DFT results

crystal  space group  system  method  remark  result
Mo1 S4 Zr1  Pmmn  uniaxial [100] strain of +1.2%  r2SCAN+D3(BJ)  -  lowest zone-centre optic mode frequency (negative when imaginary) 25.96 cm^-1
Ru1 Ta2  P4/mmm  -  r2SCAN+SOC  -  V/N 16 Å3/atom
Cd1 Li2 Mg1 Sb2  P-4m2  -  MACE-MPA-0 (machine-learned potential)  without LO-TO splitting  highest phonon wavenumber at q = 0 (without LO–TO splitting) 290 cm^-1
Al2 B4 Hf3  R32  -  HSE  -  V/N 12 Å3/atom
antifluorite distrontium silicide  -  -  DFT-LDA  -  calculated Eg (direct) 0.292 eV
Ag1 Cu6 Ir1  P4/mmm  -  PET-MAD-S 1.6 (machine-learned potential)  without LO-TO splitting  highest phonon wavenumber at q = 0 (without LO–TO splitting) 229 cm^-1
C1 N1 Ta1 Ti1  P31m  -  DFT-LDA  -  near-Fermi-level density of states (DOS, window half-width ≈ 0.4 eV) 0.436 states/eV per atom
PbTe3  P4/mmm  -  r²SCAN  -  V/N 34 Å3/atom
O1 Sb1 Y1 Zn1  R-3m  -  PBEsol+U  -  near-Fermi-level density of states (DOS, window half-width ≈ 0.2 eV) 0.140 states/eV per atom
Au1 Co4 Sc1  F-43m  -  GGA-PBEsol  -  near-Fermi-level density of states (DOS, window half-width ≈ 0.2 eV) 1.291 states/eV per atom; spin polarisation near the Fermi level -80.14 %; Voigt–Reuss–Hill shear modulus 76.36 GPa; Hill Young's modulus EH 201.5 GPa; elastic constant C11 276.6 GPa; elastic constant C12 140.7 GPa
Mo1 Pd3  P6_3/mmc  -  rMS-RPBEl  -  near-Fermi-level density of states (DOS, window half-width ≈ 0.2 eV) 0.823 states/eV per atom
ReB3 (rhenium triboride)  R-3m  -  MACE-MPA-0 (machine-learned potential)  without LO-TO splitting  highest phonon wavenumber at q = 0 (without LO–TO splitting) 801 cm^-1